Simulation summary

Bi3O2Te3 (I4/mmm, No. 139) by r2SCAN+rVV10 -> calculated density 8.19 g/cc, decomposition energy (negative if stable) 103 meV/atom, energy of cohesion 3.22 eV per atom
MnFeGa (Pnma, No. 62), double counting: fixed, kelvin: 600 by r2SCAN+DMFT at 600 K with a fixed double counting -> magnetic-ion character at the poorer band edge in DMFT, set to 0 if gapless or if a wide band determines the gap 0.00 %
K2Hf3Se6 (P-31m, No. 162) by r²SCAN (remark: with most of the surface rearranged) -> weighted surface energy of the Wulff shape 0.33 J m⁻², surface area fraction of the dominant form on the equilibrium crystal shape 65 %, degree of flatness of the equilibrium particle shape 1.061, crystal elongation from the Wulff construction 1, Wulff shape sphericity Ψ 0.87, formation energy E_f of 5 nm NPs -1.471 eV per atom
LiTi4N4 (I4/m) by r²SCAN -> K0 187 GPa
Sc2Pd3Ga (P-3m1, No. 164), (11-20)-oriented surface by r²SCAN -> γ_surf 1.25 J m⁻²
defect chalcopyrite HgIn2Te4 by the study of doping limits (r2SCAN, against HSE06's band edges) -> n-type pinning energy below the CBM -0.08 eV, VBM-referenced Fermi energy at the hole-doping limit 0.45 eV
SrVO3 (P4/mbm) by r2SCAN+U -> maximum local moment m_max 0.74 Bohr magnetons, magnetic polarization J 0.00 T, lowest energy among non-FM spin configurations, referenced to FM -31 meV per magnetic atom
Hf24PbSi15 (Imm2, No. 44), (101)-oriented surface by r²SCAN -> γ_surf 2.15 J m⁻²
La2BiTe (R-3m, No. 166), H_i defect by r2SCAN+rVV10 -> binding energy for single-H insertion -0.03 eV, effective volume of one added hydrogen atom 1.0 Å³, M_tot(host cell + one H atom) − M_tot(host cell) 0.00 Bohr magnetons
NbV2Te6 (C2/m, No. 12) by r2SCAN+rVV10 -> net magnetic moment μ 0.00 μB per atom
BaNdGaO4 (P212121) by HSEsol (remark: 4f moments left out) -> net magnetic moment μ 0.00 μB per atom
Ag8In3 (P2_1/m, No. 11) by r²SCAN -> calculated density 9.85 g/cc, decomposition energy (negative if stable) 2 meV/atom, energy of cohesion 2.79 eV per atom, Fermi-level density of states 0.29 per eV per atom
InV2O5 (Cmcm, No. 63) by r2SCAN+U -> calculated band gap 0.00 eV
A15 Nb3Si (Pm-3n), (221) surface by r²SCAN -> γ_surf 2.18 J m⁻²
Pt3Zn2 (P-3m1, No. 164) by r²SCAN -> K0 178 GPa
cesium hexafluorostannate (P-3m1, No. 164) by r²SCAN -> shear modulus of elasticity 12 GPa, tensile modulus 31 GPa